Formula, Space group, System, Functional, Remark, Result, expt.
Pd, -, at 8 GPa, r2SCAN, -, electron-phonon coupling constant λ 0.362; electrons' mean free path at 300 K 8.728 nm, -
ZrW₂, Fd3̄m, -1% biaxial strain in the (110) plane, PBEsol, -, electron-phonon coupling constant λ 0.218; electrons' mean free path at 300 K 14.19 nm, -
C15 LuAl₂, -, -, r2SCAN, -, electron-phonon coupling constant λ 0.353; electrons' mean free path at 300 K 7.847 nm, -
B2 YCu, -, -, r2SCAN, -, electron-phonon coupling constant λ 0.403; electrons' mean free path at 300 K 6.497 nm, -
fcc Re, -, -, PBEsol, -, electron-phonon coupling constant λ 0.852; electrons' mean free path at 300 K 4.442 nm, Re (P63/mmc): electron–phonon coupling constant = 0.46 (by McMillan's formula)
MoCo₂Al, P4/mmm, -, PBEsol, doubtful, electron-phonon coupling constant λ 0.173, -
Li₂AlZn, F4̄3m, 1 + 1 superlattice, r2SCAN, -, electron-phonon coupling constant λ 0.319; electrons' mean free path at 300 K 17.96 nm, -
CsCl-type RuAl, -, -, PBEsol, -, electron-phonon coupling constant λ 0.369; electrons' mean free path at 300 K 8.794 nm, -
B2 HfRu, -, -, r2SCAN, -, electron-phonon coupling constant λ 0.103; electrons' mean free path at 300 K 52.22 nm, -
fluorite-type NiSi₂, -, at 20 GPa, PBEsol, doubtful, electron-phonon coupling constant λ 0.254, -
CsCl-type RuSi, Pm-3m, -, PBEsol, -, electron-phonon coupling constant λ 0.152; electrons' mean free path at 300 K 42.52 nm, -
hexagonal MoP, -, -1.5% uniaxial strain along [1-100], PBEsol, -, electron-phonon coupling constant λ 0.269; electrons' mean free path at 300 K 11.37 nm, -
hexagonal close-packed Y, -, +1.5% biaxial strain in the (11-20) plane, PBEsol, -, electron-phonon coupling constant λ 0.681; electrons' mean free path at 300 K 2.041 nm, "unstrained Y (α, P63/mmc): electron–phonon coupling constant = 0.3"
fcc Ir, Fm-3m, -, PBEsol, -, electron-phonon coupling constant λ 0.396; electrons' mean free path at 300 K 9.127 nm, "electron–phonon coupling constant = 0.33 (by McMillan's formula, from Tc and Debye temperature, assuming mu* = 0.13)"
WC-type MoC, -, -1.5% uniaxial strain along [11-20], PBEsol, -, electron-phonon coupling constant λ 0.175; electrons' mean free path at 300 K 23.63 nm, unstrained MoC (phase not stated): electron–phonon coupling constant = 0.67
gamma-TiAl, -, +1% uniaxial strain along [110], PBEsol, -, electron-phonon coupling constant λ 0.435; electrons' mean free path at 300 K 5.068 nm, -
α-Ca, -, at 0.5 GPa, PBEsol, -, electron-phonon coupling constant λ 0.159; electrons' mean free path at 300 K 14.86 nm, -
L12 HfRh₃, -, -, PBEsol, -, electron-phonon coupling constant λ 0.379; electrons' mean free path at 300 K 7.701 nm, -
rocksalt NbC, Fm3̄m, at 10 GPa, PBEsol, -, electron-phonon coupling constant λ 0.735; electrons' mean free path at 300 K 4.750 nm, "NbC (NaCl type, Fm-3m) at ambient pressure: electron–phonon coupling constant = 0.7 (by McMillan's formula, derived from measured Tc and Debye temperature)"
hexagonal close-packed Os, -, +2.25% shear strain between [0001] and [1-100], PBEsol, -, electron-phonon coupling constant λ 0.416; electrons' mean free path at 300 K 8.547 nm, unstrained Os (P63/mmc): electron–phonon coupling constant = 0.4
C54 TiSi₂, -, -, PBEsol, -, electron-phonon coupling constant λ 0.272; electrons' mean free path at 300 K 12.36 nm, -
L12 LuAl₃, -, -, r2SCAN, -, electron-phonon coupling constant λ 0.246; electrons' mean free path at 300 K 20.21 nm, -
TiWAl₆, Cmmm, -, PBEsol, doubtful, electron-phonon coupling constant λ 0.139; electrons' mean free path at 300 K 15.12 nm, -
cubic Laves phase LaAl₂, Fd3̄m, -, r2SCAN, -, electron-phonon coupling constant λ 0.663; electrons' mean free path at 300 K 4.344 nm, -
RhMg, Pm3̄m, on the lattice of RhAl, r2SCAN, -, electron-phonon coupling constant λ 0.158; electrons' mean free path at 300 K 24.38 nm, -
MgCu2-type ZrZn₂, -, -3% uniaxial strain along [001], PBEsol, "doubtful: the k-mesh, or the interpolation on it, may be too coarse", electron-phonon coupling constant λ 0.718, -
rocksalt HfC, Fm3̄m, at 8 GPa, r2SCAN, -, electron-phonon coupling constant λ 0.173; electrons' mean free path at 300 K 28.26 nm, -
ScH₂, Fm3̄m, on the lattice of TiH2, PBEsol, -, electron-phonon coupling constant λ 0.234; electrons' mean free path at 300 K 23.77 nm, -
Pt, -, -, r2SCAN, -, electron-phonon coupling constant λ 0.696; electrons' mean free path at 300 K 5.072 nm, "electron–phonon coupling constant = 0.6 (empirical, from tunnelling, Tc and specific heat)"
face-centered cubic Hf, -, -, PBEsol, doubtful, electron-phonon coupling constant λ 1.095, "Hf (P63/mmc): electron–phonon coupling constant = 0.34 (empirical, from tunnelling, Tc and specific heat)"
ZrOs, Pm3̄m, -, PBEsol, -, electron-phonon coupling constant λ 0.128; electrons' mean free path at 300 K 49.39 nm, -
CrB-type CaSi, Cmcm, -, PBEsol, -, electron-phonon coupling constant λ 0.258; electrons' mean free path at 300 K 8.558 nm, -